- alpha-gallium mononitride, manganese–aluminum defect pair (Mn_Ga–Al_Ga), charge 0, spin 2, about Cs symmetry, nucleus: Al with 4 N at 1.87 to 1.90 Å, part of the defect, 3.2 Å from the atom with the most spin: PBEsol on HSE06 geometries (remark: the isotropic part lacks core polarization) isotropic component of the aluminum-27 hyperfine interaction 3.96 MHz, b(²⁷Al) = (A∥ − A_iso)/2 0.57 MHz
- α-aluminum(III) oxide, vacancy–gallium defect pair (V_Al–Ga_Al), charge 0, spin 3/2, about C1 symmetry, nucleus: Al with 6 O at 1.82 to 1.98 Å, 4.69 Å from the atom with the most spin, mean of 2 alike: r²SCAN on HSE06 geometries (remark: a state with opposed spins is lower; the ground state is unsure; the isotropic part lacks core polarization) isotropic component of the aluminum-27 hyperfine interaction -7.20 MHz, b(²⁷Al) = (A∥ − A_iso)/2 0.41 MHz
- wurtzite AlN [P63mc], Au on Al's site, charge -1, spin 1/2, about C3v symmetry, nucleus: Al with 4 N at 1.86 to 1.91 Å, 3.11 Å from the atom with the most spin, mean of 3 alike: HSE (remark: the isotropic part lacks core polarization) isotropic component of the aluminum-27 hyperfine interaction -12.2 MHz, b(²⁷Al) = (A∥ − A_iso)/2 -0.39 MHz
- HfO2 [Pca21], Al on Hf's site next to N on O's site, charge -1, spin 1/2, on the O site with 3 Hf at a mean 2.10 Å, about C1 symmetry, nucleus: Al with 5 O at 1.92 to 2.09 Å and 1 N at 1.97 Å, part of the defect, 1.97 Å from the atom with the most spin: HSE (remark: the electron may be partly the host's own; the isotropic part lacks core polarization) isotropic component of the aluminum-27 hyperfine interaction -37.1 MHz, b(²⁷Al) = (A∥ − A_iso)/2 0.86 MHz
- carbon [Fd-3m], sulfur–aluminum defect pair (S_C–Al_C), charge 0, spin 1/2, about Cs symmetry, nucleus: Al with 6 C at 1.74 to 2.33 Å and 1 S at 2.01 Å, part of the defect, 2.01 Å from the atom with the most spin: DD-PBE0 on HSE06 geometries (remark: the isotropic part lacks core polarization) isotropic component of the aluminum-27 hyperfine interaction 3.51 MHz, b(²⁷Al) = (A∥ − A_iso)/2 -0.34 MHz
- diamond-cubic germanium, sulfur–aluminum defect pair (S_Ge–Al_Ge), at the measured lattice, charge 0, spin 1/2, about C3v symmetry, nucleus: Al with 1 S at 2.41 Å and 3 Ge at 2.46 Å, part of the defect, 3.95 Å from the atom with the most spin: PBEsol on HSE06 geometries (remark: the cell is far too small for this state; sensitive to the k-mesh; the isotropic part lacks core polarization) isotropic component of the aluminum-27 hyperfine interaction 7.87 MHz, b(²⁷Al) = (A∥ − A_iso)/2 0.96 MHz
- baddeleyite (zirconium(IV) oxide), lanthanum–aluminum defect pair (La_Zr–Al_Zr), charge -1, spin 1/2, about C1 symmetry, nucleus: Al with 6 O at 1.86 to 2.16 Å, part of the defect, 1.88 Å from the atom with the most spin: DD-PBE0 on HSE06 geometries (remark: this charge is never the stable one; the isotropic part lacks core polarization) isotropic component of the aluminum-27 hyperfine interaction -12.0 MHz, b(²⁷Al) = (A∥ − A_iso)/2 0.85 MHz
- bixbyite yttrium sesquioxide, vacancy–aluminum defect pair (V_O–Al_Y), charge +1, spin 1/2, on the Y site with 6 O at a mean 2.28 Å, about C1 symmetry, nucleus: Al with 4 O at 1.83 to 1.88 Å, part of the defect, 3.72 Å from the atom with the most spin: DD-PBE0 on HSE06 geometries (remark: the isotropic part lacks core polarization) isotropic component of the aluminum-27 hyperfine interaction -6.03 MHz, b(²⁷Al) = (A∥ − A_iso)/2 0.82 MHz